DFT results

PBEsol ΔSCF on r2SCAN+rVV10 geometries gives a Cl atom (bonded to 3 Ru of the surface) of reacted SiMe2Cl2 (split into C2H6ClSi (on O and Ru) and Cl (on Ru)) on Ru(0001)-(2×2) with 0.25 ML of O in hcp sites (surface coverage 0.99 nm⁻²) (remark: not checked against measurements; other products may be lower) a core-level Cl 2p3/2 binding-energy shift (relative to Cl bonded to Si in gaseous SiMe2Cl2, after adding the adsorbate-free surface's work function) of -1.83 eV.
HSE06 ΔSCF on r2SCAN+rVV10 geometries predicts that a Cl atom (in Cl3Si; bonded to Si; one of 3 alike) of reacted SiCl4 (split into Cl3Si (on Si) and Cl (on Si)) on bare Si(100) slab with p(2×2) dimer buckling (surface coverage 0.85 nm⁻²) (remark: not checked against measurements; other products may be lower) has a Cl 2p3/2 core-level shift with respect to Si-bound Cl in gaseous SiCl₄ of -1.92 eV.
RPBE ΔSCF on r2SCAN+rVV10 geometries gives a Cl atom (in AlCl2; bonded to Al; Cl-Al 2.08 Å) of reacted AlCl3 (split into AlCl2 (on O) and Cl (on Mo)) on Mo(110)-(2×1) with 0.5 ML of O in threefold hollow sites (surface coverage 0.89 nm⁻²) (remark: not checked against measurements; other products may be lower) a Cl 2p3/2 binding energy shift relative to Cl bonded to Al in gas-phase AlCl₃ (work function of the adsorbate-free surface added) of -2.22 eV.
HSE06 ΔSCF on r2SCAN+rVV10 geometries gives a Cl atom (in Cl2HfO; bonded to Hf; accepting an H bond from O; one of 2 alike) of the adsorbed product of the step O-HfCl3* + O → O-HfOCl2* + Cl (earlier: HfCl4 binds at O-H and loses Cl as HCl) on α-cristobalite SiO2(101) with 4.9 single silanols per nm² (coverage 0.61 per nm²) (remark: not checked against measurements; the product may have lower forms) a Cl 2p3/2 core-level shift with respect to Hf-bound Cl in gaseous HfCl₄ of -1.06 eV.
HSE06 ΔSCF on r2SCAN+rVV10 geometries predicts that a Cl atom (in Cl3Hf; bonded to Hf, and to Al of the surface; accepting an H bond from O; one of 2 alike) of the adsorbed product of the step O-H* + HfCl4 → O-HfCl3* + HCl on hydroxylated α-Al2O3(1-102), with 4.1 terminal OH and 4.1 bridging OH per nm² (coverage 0.82 per nm²) (remark: not checked against measurements; the product may have lower forms) has a Cl 2p3/2 core-level shift with respect to Hf-bound Cl in gaseous HfCl₄ of -1.99 eV.
HSE06 ΔSCF on r2SCAN+rVV10 geometries gives a Cl atom (in Cl5Si2; bonded to Si, and to Hf of the surface; one of 2 alike) of the adsorbed product of the step O-H* + Si2Cl6 → O-Si(SiCl3)Cl2* + HCl (SiCl3 = trichlorosilyl) on hydroxylated monoclinic HfO2(-111), with 2.3 terminal OH and 2.3 bridging OH per nm² (coverage 0.76 per nm²) (remark: not checked against measurements; the product may have lower forms) a Cl 2p3/2 core-level shift with respect to Si-bound Cl in gaseous Si₂Cl₆ of -2.42 eV.
RPBE ΔSCF on r2SCAN+rVV10 geometries predicts that a Cl atom (bonded to Al, and to Ir of the surface) of intact adsorbed AlMeCl2 on adsorbate-free Ir (111) facet (surface coverage 0.98 nm⁻²) (remark: not checked against measurements) has a core-level Cl 2p3/2 binding-energy shift (relative to Cl bonded to Al in gaseous AlMeCl2, after adding the adsorbate-free surface's work function) of -1.90 eV.